Q: What does PET-MAD-S 1.6+D3(BJ) (machine-learned potential) give for the neutral Ge vacancy in monoclinic Ba2GeO2Te2 [P2_1/m, #11] (28-atom supercell, referenced to the pure elements)?
A: The formation enthalpy is 4.63 eV.

Task: estimate the LDA result for a neutral In antisite on the Na site in monoclinic KNaIn2I4 [P2/m, #10] (32-atom supercell, referenced to the pure elements).
Answer: formation enthalpy 1.71 eV

Q: What does HSE give for a neutral Sc vacancy (site 3 of 3) in Sc6InAlN8 [P-42m] (32-atom cell, from the pure elements) (remark: doubtful: it includes the strain energy of another functional's geometry)?
A: The formation enthalpy is 11.71 eV.

Task: estimate the LDA result for the neutral Ni vacancy (site 1 of 4) in monoclinic Sc3Ni7P4 [C2/m, #12] (28-atom supercell, referenced to the pure elements) (remark: doubtful: it includes the strain energy of another functional's geometry).
Answer: formation enthalpy 1.71 eV